Computed values

- GaBa2Se (Cmcm), shear strain of +3% between the [100] and [001] directions: DFT (LDA) density of states N(E) averaged over approximately E_F ± 0.2 eV 0.640 states/eV per atom
- Ru6PtNi2 (P-3m1), at 3 GPa: TASK density of states N(E) averaged over approximately E_F ± 0.2 eV 1.161 states/eV per atom
- Sn2Ta2S7Se (P3m1): mBEEF density of states N(E) averaged over approximately E_F ± 0.4 eV 0.298 states/eV per atom
- D019 GaFe3, under uniaxial strain of +2% in the [0001] direction: DFT-PBEsol a-axis length 5.074 Å, lattice constant c 4.195 Å, crystallographic density D_x 8.424 g/cm^3, mean NN distance 2.462 Å, minimum first-shell distance around Fe 2.437 Å, longest center-to-vertex distance in the Fe coordination polyhedron 2.638 Å
- WTiS2Se2 (P-3m1), constrained to the NbWS2Se2 lattice: rVV10 elastic stiffness constant C33 51.37 GPa, elastic stiffness constant C44 7.79 GPa, VRH Poisson's ratio 0.280
- GaAlTeSSe (Pc), shear strain of +1.12% between the [100] and [010] directions: DFT-PBEsol (remark: doubtful: the result may have an error that comes from the set-up or the analysis) electron effective mass m* 1.25 m0
- AlGa3Se3S (P3m1), +0.75% equibiaxial strain in (0001): PET-MAD-S 1.6+D3(BJ) (machine-learned potential) strain energy 1.051 meV/atom, mean in-plane normal stress in the tension-positive convention 0.931 GPa
- Al2Ir2FeMnNb2 (P-4m2), +0.75% equibiaxial strain in (001): MS1 net magnetic moment μ 0.12 μB per atom
- LaRu2Zn2C (P4/mmm): HSE12 cell volume per atom 15.7 Å³/atom
- OsNa2Cl6 (R-3), -1% equibiaxial strain in (0001): r²SCAN+rVV10 net magnetic moment μ 0.22 μB per atom
- GeSe (P6_3/mmc), -2.4% equibiaxial strain in (10-10): HISS density of states N(E) averaged over approximately E_F ± 0.2 eV 0.027 states/eV per atom, strain energy 9.661 meV/atom, mean in-plane normal stress in the tension-positive convention -2.965 GPa
- Np (P4/nmm), +3% equibiaxial strain in (001), other strain components zero: revTPSS density of states N(E) averaged over approximately E_F ± 0.2 eV 2.583 states/eV per atom
- AlGa3In4Sb8 (P-4m2): PET-OMat-S (machine-learned potential) elastic stiffness constant C44 28.64 GPa, VRH Poisson's ratio 0.273, empirical-model Hv 3.228 GPa, longitudinal wave velocity of the polycrystalline aggregate 3.622 km/s, polycrystalline shear wave velocity 2.025 km/s, Debye temperature Θ_D from the average sound velocity 208.7 K
- CoCu (P-3m1), at 15 GPa: DFT-PBEsol density of states N(E) averaged over approximately E_F ± 0.2 eV 0.725 states/eV per atom, near-E_F spin polarization -53.85 %, largest single-site spin moment (m_max) 1.562 μB, magnetocrystalline anisotropy K per atom (K > 0 for an easy axis) 0.020 meV/atom, MAE per unit volume (positive for easy-axis anisotropy) 0.323 MJ/m³, orbital magnetic moment of the most magnetic element 0.063 μB
- InScS2 (P6_3/mmc), -1% equibiaxial strain in (10-10): DFT (LDA) hole effective mass (harmonic mean over directions) 0.274 m0
- RuMn4Ge (Cmmm): DFT-r2SCAN density of states N(E) averaged over approximately E_F ± 0.2 eV 0.726 states/eV per atom, near-E_F spin polarization 19.70 %, largest single-site spin moment (m_max) 2.779 μB
- Ni7Nb (Fm-3m): DFT-PBEsol (remark: doubtful) net magnetic moment μ 0.18 μB per atom
- Nb2PtS6 (C2/m): TM density of states N(E) averaged over approximately E_F ± 0.2 eV 0.145 states/eV per atom
- Fe8Hg (I4/mmm): PET-OMat-S (machine-learned potential) formation energy from the elements 0.17 eV atom⁻¹
- C6H4S4 (P2_1/c), at 4.5 gigapascals: rVV10 hole effective mass (harmonic mean over directions) 1.508 m0
- HfTi2C2 (P3m1): DFT-PBEsol density of states N(E) averaged over approximately E_F ± 0.2 eV 0.372 states/eV per atom
- Rb2TeO2F4 (I4/m): evGW@r²SCAN strong-absorption edge at α = 10 × 10⁴ cm⁻¹ 9.421 eV, reflectance at 589 nm 2.871 %, refractive index n (λ = 589 nm) 1.408, imaginary part of the refractive index at 589 nm 0.000, refractive index n (λ = 193 nm) 1.467, imaginary part of the refractive index at 193 nm 0.000
- Hf4BP3 (Pm-3m): MS1 cell volume per atom 16.8 Å³/atom
- SnNi2La2SiP2 (P4mm): PET-OMat-S (machine-learned potential) (remark: without LO-TO splitting) highest-frequency Γ mode without LO–TO splitting 440 1/cm